Q: What does DSH give for AlGaB2N4 [R3m, #160] ((0001) biaxial strain, ε = -1%)?
A: The calculated band gap is 4.70 eV.

Q: What does PET-OMAD-S (machine-learned potential) give for NbTaMg4N6 [Cm, #8] ((100) biaxial strain, ε = +1.6%)?
A: The volume per atom is 13.4 A^3/atom.